First-principles data

Compound & Case & Theory & Remark & Result \\
\hline
amorphous In-Ga-O with In:Ga = 3:1 & O atom (bonded to 3 In; 2.84 Å from the defect) at interstitial H (charge -1; as H on metal; nearest metals In at 1.8 Å, In at 1.9 Å, In at 2.9 Å, In at 3.2 Å and In at 3.3 Å) & HSE06 on r2SCAN geometries & such values missed their lab check; a learned potential made the glass; usually not the lowest form at this charge & C_Q (e²qQ/h) of ¹⁷O 6.86 MHz \\
amorphous 2:1:2 indium-gallium-zinc oxide & O atom (bonded to 1 In and 2 Ga; 3.09 Å from the defect) at an O vacancy holding one H (charge +1; as H on metal; the missing O was bonded to 2 Ga and 1 Zn; nearest metals Ga at 1.7 Å, Zn at 2.1 Å, Ga at 2.8 Å, Zn at 2.9 Å and In at 3.4 Å) & LAK on r2SCAN geometries & such values missed their lab check; a learned potential made the glass; includes a lasting rearrangement of the glass & C_Q (e²qQ/h) of ¹⁷O 5.04 MHz \\
amorphous 1:4:1 indium-gallium-zinc oxide & O atom (bonded to 1 In, 2 Ga and 1 Zn; 2.53 Å from the defect) at an O vacancy holding one H (charge -1; as H on metal; the missing O was bonded to 1 In and 2 Ga; nearest metals In at 1.7 Å, Ga at 1.9 Å, Ga at 1.9 Å, Ga at 3.2 Å and Ga at 3.6 Å) & LAK on r2SCAN geometries & such values missed their lab check; a learned potential made the glass; metals trap two of the electrons, and in HSE06 such forms are almost never as stable as charge +1 & C_Q (e²qQ/h) of ¹⁷O -3.39 MHz \\
amorphous 2:1:3 indium-gallium-zinc oxide & O atom (bonded to 2 Ga and 1 Zn; 3.60 Å from the defect) at interstitial H (charge -1; as a hydroxyl; nearest metals Zn at 2.5 Å, Zn at 2.5 Å, In at 2.7 Å, Ga at 2.7 Å and Zn at 3.2 Å) & HSE06 on r2SCAN geometries & such values missed their lab check; a learned potential made the glass; it may ionize in a larger cell; metals trap two of the electrons, and in HSE06 such forms are almost never as stable as charge +1 & C_Q (e²qQ/h) of ¹⁷O 5.96 MHz \\
amorphous 3:2:1 indium-gallium-zinc oxide & O atom (bonded to 1 In and 2 Ga; 3.03 Å from the defect) at an O vacancy holding two H (charge +2; as one H on metal and a hydroxyl; the missing O was bonded to 1 In, 1 Ga and 1 Zn; nearest metals Zn at 1.9 Å, Ga at 1.9 Å, In at 2.3 Å, Ga at 3.3 Å and In at 3.7 Å) & DFT-r2SCAN & such values missed their lab check; a learned potential made the glass & C_Q (e²qQ/h) of ¹⁷O 4.39 MHz; asymmetry η$_{Q}$ of the quadrupole coupling tensor 0.85 \\
amorphous 10:1:1 indium-gallium-zinc oxide & O atom (bonded to 4 In at 2.12 to 2.27 Å) (the lower in coupling of 2 such), no defects, quench #7 & r2SCAN with semicore states & such values missed their lab check; a learned potential made the glass & C_Q (e²qQ/h) of ¹⁷O -2.74 MHz \\
amorphous 1:3:6 indium-gallium-zinc oxide & O atom (bonded to 1 Ga and 2 Zn; 2.40 Å from the defect) at an O vacancy holding two H (charge 0; as two H on metals; the missing O was bonded to 1 Ga and 3 Zn; nearest metals Ga at 1.6 Å, Zn at 2.1 Å, Zn at 2.2 Å, Zn at 2.7 Å and Zn at 3.4 Å) & LAK on r2SCAN geometries & such values missed their lab check; a learned potential made the glass & C_Q (e²qQ/h) of ¹⁷O 5.87 MHz \\
amorphous In-Ga oxide (In:Ga = 1:5) & O atom (bonded to 2 In and 2 Ga; 3.36 Å from the defect) at interstitial H (charge -1; as a hydroxyl; nearest metals Ga at 2.6 Å, Ga at 2.6 Å, Ga at 2.7 Å, Ga at 2.8 Å and Ga at 3.0 Å) & DFT-r2SCAN & such values missed their lab check; a learned potential made the glass; metals trap two of the electrons, and in HSE06 such forms are almost never as stable as charge +1; includes a lasting rearrangement of the glass & C_Q (e²qQ/h) of ¹⁷O 2.42 MHz; asymmetry η$_{Q}$ of the quadrupole coupling tensor 0.35 \\
amorphous In-Ga-Zn oxide (In:Ga:Zn = 3:1:2) & O atom (bonded to 2 In, 1 Ga and 1 Zn; to 1 In, 2 Ga and 1 Zn without the defect; 1.47 Å from the defect) at an O vacancy (charge +2; the missing O was bonded to 2 In, 1 Ga and 1 Zn; nearest metals In at 1.9 Å, Ga at 2.0 Å, In at 2.6 Å, In at 2.9 Å and Zn at 3.2 Å) & LAK on r2SCAN geometries & such values missed their lab check; a learned potential made the glass; includes a lasting rearrangement of the glass & C_Q (e²qQ/h) of ¹⁷O 1.64 MHz \\
amorphous Ga-Zn-O with Ga:Zn = 5:1 & O atom (bonded to 2 Ga and 1 Zn; 3.04 Å from the defect) at an O vacancy holding two H (charge +2; as one H on metal and a hydroxyl; the missing O was bonded to 3 Ga; nearest metals Ga at 1.8 Å, Ga at 2.0 Å, Ga at 2.2 Å, Ga at 3.1 Å and Zn at 3.6 Å) & HSE06 on r2SCAN geometries & such values missed their lab check; a learned potential made the glass & C_Q (e²qQ/h) of ¹⁷O 6.24 MHz \\
amorphous In-Zn oxide (In:Zn = 2:1) & O atom (bonded to 1 In and 3 Zn at 1.95 to 2.18 Å), defect-free, quenched sample 4 & LAK on r2SCAN geometries & such values missed their lab check; a learned potential made the glass & C_Q (e²qQ/h) of ¹⁷O 2.80 MHz \\
amorphous 1:2:1 indium-gallium-zinc oxide & O atom (bonded to 2 In and 1 Ga at 1.83 to 2.18 Å), no defects, quench #5 & LAK on r2SCAN geometries & such values missed their lab check; a learned potential made the glass & C_Q (e²qQ/h) of ¹⁷O 4.25 MHz \\
amorphous In-Ga oxide (In:Ga = 2:1) & O atom (bonded to 2 In and 1 Ga; 2.88 Å from the defect) at interstitial H (charge -1; as H on metal; nearest metals In at 1.9 Å, In at 2.0 Å, In at 2.3 Å, Ga at 3.2 Å and In at 3.3 Å) & HSE06 on r2SCAN geometries & such values missed their lab check; a learned potential made the glass; usually not the lowest form at this charge & C_Q (e²qQ/h) of ¹⁷O 6.49 MHz \\
amorphous In-Zn-O with In:Zn = 1:3 & O atom (bonded to 1 In and 3 Zn; 3.46 Å from the defect) at an O vacancy (charge +2; the missing O was bonded to 4 Zn; nearest metals Zn at 1.5 Å, Zn at 1.9 Å, Zn at 2.8 Å, Zn at 2.9 Å and Zn at 3.0 Å) & DFT-r2SCAN & such values missed their lab check; a learned potential made the glass; includes a lasting rearrangement of the glass & C_Q (e²qQ/h) of ¹⁷O -3.66 MHz; asymmetry η$_{Q}$ of the quadrupole coupling tensor 0.36 \\
amorphous 3:1:1 indium-gallium-zinc oxide & O atom (bonded to 3 In and 1 Zn; 2.66 Å from the defect) at an O vacancy holding one H (charge +1; as H on metal; the missing O was bonded to 3 In and 1 Zn; nearest metals In at 2.1 Å, In at 2.2 Å, Zn at 2.6 Å, In at 2.7 Å and Zn at 2.9 Å) & DFT-r2SCAN & such values missed their lab check; a learned potential made the glass & C_Q (e²qQ/h) of ¹⁷O -1.12 MHz; asymmetry η$_{Q}$ of the quadrupole coupling tensor 0.68 \\
In$_{2}$O$_{3}$ in the amorphous state & O atom (bonded to 4 In at 2.09 to 2.25 Å), no defects, quench #6 & r2SCAN with semicore states & such values missed their lab check; a learned potential made the glass & C_Q (e²qQ/h) of ¹⁷O -1.87 MHz \\
amorphous In-Ga-O with In:Ga = 1:2 & O atom (bonded to 1 In and 2 Ga; 2.25 Å from the defect) at interstitial H (charge +1; as a hydroxyl; nearest metals Ga at 2.4 Å, Ga at 2.5 Å, In at 3.0 Å, Ga at 3.2 Å and Ga at 3.3 Å) & LAK on r2SCAN geometries & such values missed their lab check; a learned potential made the glass; includes a lasting rearrangement of the glass & C_Q (e²qQ/h) of ¹⁷O 5.89 MHz \\
amorphous In-Zn oxide (In:Zn = 5:1) & O atom (bonded to 4 In; 3.26 Å from the defect) at an O vacancy (charge 0; the missing O was bonded to 3 In; nearest metals In at 2.3 Å, In at 2.3 Å, In at 2.4 Å, In at 2.8 Å and In at 3.2 Å) & DFT-r2SCAN & such values missed their lab check; a learned potential made the glass & C_Q (e²qQ/h) of ¹⁷O 1.85 MHz; asymmetry η$_{Q}$ of the quadrupole coupling tensor 0.60 \\
amorphous 1:1:4 indium-gallium-zinc oxide & O atom (bonded to 3 Zn; to 1 In and 3 Zn without the defect; 3.40 Å from the defect) at an O vacancy with one H 3.6 Å away (charge -1; as H on metal; the missing O was bonded to 2 In and 2 Zn; the metals nearest to the vacant site are In at 1.8 Å, In at 2.1 Å, Zn at 2.3 Å, Zn at 2.4 Å and In at 3.5 Å) & DFT-r2SCAN & such values missed their lab check; a learned potential made the glass; it may ionize in a larger cell; metals trap two of the electrons, and in HSE06 such forms are almost never as stable as charge +1 & C_Q (e²qQ/h) of ¹⁷O 2.96 MHz; asymmetry η$_{Q}$ of the quadrupole coupling tensor 0.88 \\
amorphous Ga-Zn oxide (Ga:Zn = 1:1) & O atom (bonded to 1 Ga and 2 Zn; 3.40 Å from the defect) at an O vacancy (charge 0; the missing O was bonded to 2 Ga and 1 Zn; nearest metals Ga at 1.5 Å, Ga at 1.6 Å, Zn at 2.3 Å, Zn at 3.3 Å and Ga at 3.6 Å) & DFT-r2SCAN & such values missed their lab check; a learned potential made the glass; the sign means little, as η is near 1 & C_Q (e²qQ/h) of ¹⁷O 4.41 MHz; asymmetry η$_{Q}$ of the quadrupole coupling tensor 0.91 \\
amorphous In-Ga-O with In:Ga = 1:1 & O atom (bonded to 1 In and 2 Ga; 3.64 Å from the defect) at an O vacancy (charge +2; the missing O was bonded to 4 In; nearest metals In at 2.1 Å, In at 2.2 Å, In at 2.2 Å, In at 2.2 Å and Ga at 3.4 Å) & LAK on r2SCAN geometries & such values missed their lab check; a learned potential made the glass & C_Q (e²qQ/h) of ¹⁷O 3.49 MHz \\
amorphous 1:3:2 indium-gallium-zinc oxide & O atom (bonded to 1 In, 1 Ga and 1 Zn; 3.87 Å from the defect) at an O vacancy (charge 0; the missing O was bonded to 2 Ga and 2 Zn; nearest metals Zn at 1.5 Å, Ga at 1.5 Å, Zn at 2.3 Å, Ga at 2.3 Å and Ga at 3.5 Å) & LAK on r2SCAN geometries & such values missed their lab check; a learned potential made the glass & C_Q (e²qQ/h) of ¹⁷O 6.27 MHz \\
amorphous In-Zn-O with In:Zn = 1:5 & O atom (bonded to 1 In and 3 Zn; 3.86 Å from the defect) at an O vacancy holding one H (charge +1; as H on metal; the missing O was bonded to 2 In and 2 Zn; nearest metals Zn at 2.0 Å, In at 2.2 Å, Zn at 2.3 Å, In at 2.4 Å and In at 2.8 Å) & DFT-r2SCAN & such values missed their lab check; a learned potential made the glass; the sign means little, as η is near 1 & C_Q (e²qQ/h) of ¹⁷O 3.05 MHz; asymmetry η$_{Q}$ of the quadrupole coupling tensor 0.90 \\
amorphous In-Zn-O with In:Zn = 1:1 & O atom (bonded to 4 In; 3.28 Å from the defect) at interstitial H (charge -1; as a hydroxyl; nearest metals In at 2.6 Å, In at 2.7 Å, In at 3.2 Å, In at 3.2 Å and In at 3.4 Å) & DFT-r2SCAN & such values missed their lab check; a learned potential made the glass; it may ionize in a larger cell; metals trap two of the electrons, and in HSE06 such forms are almost never as stable as charge +1 & C_Q (e²qQ/h) of ¹⁷O -2.23 MHz; asymmetry η$_{Q}$ of the quadrupole coupling tensor 0.89 \\